Crystal  Symmetry  Case  Theory  Result
copper indium gallium oxide Cu₂InGaO₄  P-3m1, #164  ε_biax = +2.4% in the (0001) plane, all other strains zero  DFT-PBEsol  avg. NN distance rNN 1.917 Å; minimum first-shell distance around In 2.173 Å; longest In bond length in the first coordination shell 2.173 Å
Ge₂SbAsTe₅  P3m1, #156  -  DFT-PBE  theoretical VBM–CBM gap 0.15 eV
WTiV2Se8  C2/m  -  DFT-PBE  cell volume per atom 20.4 Å³ per atom
titanium tungsten oxide TiWO₅  Pmn2₁, #31  uniaxial [010] strain of +2%, laterally clamped  DFT-PBE  ΔE vs. the undeformed cell 2.159 meV/atom; uniaxial stress σ (positive in tension) 2.336 GPa